First-principles data

Compound, Space group, Case, Method, Remark, Result
HfCu4Zn4, I4/mmm, -, LDA, -, electronic density of states near the Fermi level (within about 0.4 eV) 0.344 states/eV per atom
MnFe2Co3Ni6 intermetallic, "P2/m, no. 10", "neutral Fe vacancy, periodic cell with 24 atoms", HSE06, "doubtful: the run may have ended in a false, metastable or unconverged electronic or spin state", electronic density of states near the Fermi level (within about 0.4 eV) 0.287 states/eV per atom; spin polarization near E_F -25.32 %; total spin moment m_s of the cell 37.18 μ_B
AuCuAl, Ama2, -, EV93, doubtful, electronic density of states near the Fermi level (within about 0.4 eV) 0.255 states/eV per atom
La2Pd2Pb intermetallic, "P4/mbm, no. 127", "Sn substituting for Pb, substitution level 1/6", rev-vdW-DF2, -, electronic density of states near the Fermi level (within about 0.4 eV) 0.611 states/eV per atom
CsLiHgF6 (cesium lithium mercury fluoride), "P312, no. 149", "neutral Li interstitial, periodic cell with 27 atoms", HSE12s, "doubtful: the cells may differ in a second way, such as a distortion that only some of them made, so their differences needn't come from the stated change", electronic density of states near the Fermi level (within about 0.4 eV) 0.297 states/eV per atom
Sc2Pd2Pb intermetallic, "P4/mbm, no. 127", "Al substituting for Pb, substitution level 1/6", r2SCAN+SOC, -, electronic density of states near the Fermi level (within about 0.4 eV) 0.533 states/eV per atom
La5Ga2 intermetallic, "C2/c, no. 15", -, vdW-DF-C09, -, electronic density of states near the Fermi level (within about 0.4 eV) 1.198 states/eV per atom
Ag3Cu2Al5, Cm, "Zn substituting for Al (next to 1 Ag, 6 Al and 5 Cu), 1 in 15", HSE06, -, electronic density of states near the Fermi level (within about 0.4 eV) 0.205 states/eV per atom
FeCo4Ga3, P4/mmm, "neutral Ga vacancy (8-fold site), 32-atom cell", PBEsol, -, electronic density of states near the Fermi level (within about 0.4 eV) 0.612 states/eV per atom; spin polarization near E_F -9.62 %; largest atomic spin magnetic moment 2.827 μ_B
Cu11Ga3, Pm, "In substituting for Ga (site 1 of 2), 1 in 6", OFR2, -, electronic density of states near the Fermi level (within about 0.4 eV) 0.302 states/eV per atom
MgScPt4Si2, Amm2, "neutral Pt vacancy (site 2 of 2), 24-atom cell", TM, -, electronic density of states near the Fermi level (within about 0.4 eV) 0.358 states/eV per atom
Pt7Ge, Fm-3m, -, HSE06, -, electronic density of states near the Fermi level (within about 0.4 eV) 0.741 states/eV per atom